First-principles data

Q: What does DD-RSH-CAM give for K on Al's site in YAG (Y3Al5O12) (space group Ia-3d) (on the 16a site with 6 O neighbours at a mean 1.92 Å)?
A: The nearest-neighbour distance dNN of K (neighbour: O), charge +3 is 2.34 Å, the magnitude of the K displacement from its lattice site for defect charge +3 is 0.65 Å, the nearest-neighbour distance dNN of K (neighbour: O), charge +2 is 2.33 Å, the magnitude of the K displacement from its lattice site for defect charge +2 is 0.60 Å, the nearest-neighbour distance dNN of K (neighbour: O), charge 0 is 2.34 Å and the magnitude of the K displacement from its lattice site for defect charge 0 is 0.13 Å.

Q: What does DD-RSH-CAM give for interstitial K in HfO2 (space group P42/nmc) (remark: this charge state isn't settled)?
A: The nearest-neighbour distance dNN of K (neighbour: O), charge +1 is 2.31 Å, the nearest-neighbour distance dNN of K (neighbour: O), charge 0 is 2.32 Å and the nearest-neighbour distance dNN of K (neighbour: O), charge -2 is 2.34 Å.

Task: estimate the r²SCAN result for a substitutional K impurity at the Li site in ferroelectric LN (space group R3c, No. 161) (remark: this charge state isn't settled).
Answer: nearest-neighbour distance dNN of K (neighbour: O), charge -1 2.30 Å and magnitude of the K displacement from its lattice site for defect charge -1 0.52 Å